SCAN run on hexagonal ScMnSi (No. 189) finished: net magnetic moment μ = 0.00 μ_B/atom
HSE06 run on cubic Cd4SeS3 (No. 221) finished: computed E_gap = 0.78 eV
r2SCAN run on D03 FeCo3 finished: net magnetic moment μ = 2.14 μ_B/atom
r2SCAN, from the Fermi surface run on monoclinic RuSi2 (No. 12) finished: average plasma frequency = 1.42 eV
PBEsol run on cubic LiCaCuAl (No. 216) finished: V/N = 17.6 Å³/atom
DD-RSH-CAM with spin-orbit coupling run on orthorhombic MgAlSbTe (No. 29) finished: computed E_gap = 2.48 eV
r2SCAN run on triclinic Na3LiMo6Se8 (No. 1), point defect Va_Se^{0}, selenium chemical potential at its upper limit finished: E_f = 3.30 eV
r2SCAN+rVV10 run on monoclinic Cs6Ag3BiTa2Te12 (No. 15) finished: V/N = 40.1 Å³/atom
r2SCAN run on monoclinic TlBa6Lu2Ta3O18(116) slab (No. 12) finished: surface energy γ = 1.25 J m-2
HSE06 run on rhombohedral MgSc2Te4 (No. 166) finished: computed lowest direct bandgap = 2.33 eV
r2SCAN run on X1-Tb2SiO5(10-2) slab finished: surface energy γ = 0.96 J m-2
r2SCAN run on monoclinic HfTa3N6(10-1) slab (No. 11) finished: surface energy γ = 1.47 J m-2
HSE06 run on Cu2Ga2GeSiS8 (C2) finished: enthalpy of formation = -0.65 eV/atom
HSE06 run on monoclinic ZrMo2O8 (No. 15) finished: computed E_gap = 4.06 eV
DD-RSH-CAM run on rhombohedral CaTh2N3F (No. 166) finished: computed electronic band gap from the dielectric-dependent range-separated hybrid DD-RSH-CAM = 2.62 eV
r2SCAN+rVV10 run on Mg2CdBe2Te5 (Cc) finished: net magnetic moment μ = 0.00 μ_B/atom